DFT results

## orthorhombic WNbCSi [Pmm2], Ga atom occupying a Si lattice site, substituted fraction x = 1/8
GGA-PBE results
density of states within about 0.4 eV of the Fermi level: 0.437 states/eV per atom

## SrCa2Cu3O6 [P2/m], Cl substituting for O (site 1 of 2), 1 in 12
GGA-PBE results
density of states within about 0.4 eV of the Fermi level: 0.173 states/eV per atom

## cubic V₄ON₃ [Pm3̄m]
r²SCAN results
density of states within about 0.4 eV of the Fermi level: 0.877 states/eV per atom
shear modulus (Hill average): 124.2 GPa
Young's modulus (Hill average): 329.9 GPa
highest zone-centre vibration of the computed cell: 529.6 cm⁻¹
energy of mixing from VO and VN in the Fm-3m structure: -9.757 meV/atom
Poisson's ratio (Hill average): 0.328

## Hf3CN2 [P-3m1], S substituting for N, 1 in 8
GGA-PBEsol results
density of states within about 0.4 eV of the Fermi level: 0.264 states/eV per atom

## Ta3Ti2C5 [C2/m]
optB88-vdW results
density of states within about 0.4 eV of the Fermi level: 0.301 states/eV per atom

## orthorhombic InNi₂ZrAl [Cmmm]
GGA-PBE results
remark: doubtful: the average over energy may be far from the value at the Fermi level itself, and can even change the other way
density of states within about 0.4 eV of the Fermi level: 0.616 states/eV per atom

## rhombohedral PbCSi₆ [R3m]
GGA-PBEsol results
density of states within about 0.4 eV of the Fermi level: 0.233 states/eV per atom

## rhombohedral Al₄NiPt₃ [R3], neutral B in an interstitial position, -0.5% biaxial strain in the (0001) plane (cubic {111}), 32-atom supercell
GGA-PBE results
density of states within about 0.4 eV of the Fermi level: 0.195 states/eV per atom

## ZrSiO [P4/nmm], neutral Si vacancy, 24-atom cell
GGA-PBE results
density of states within about 0.4 eV of the Fermi level: 0.303 states/eV per atom

## monoclinic Nb₂AgLiTe₆ [C2/m]
LDA results
density of states within about 0.4 eV of the Fermi level: 0.275 states/eV per atom

## C49 TiSi2 [Cmcm], Ga substituting for Si (8-fold site), under +1.5% of biaxial strain in the (010) plane, 12.5% Ga
r²SCAN results
density of states within about 0.4 eV of the Fermi level: 0.276 states/eV per atom

## hexagonal VTaBe₂B₂ [P6̄m2], W atom occupying a vanadium lattice site, substituted fraction x = 1/4
GGA-PBE results
density of states within about 0.4 eV of the Fermi level: 0.178 states/eV per atom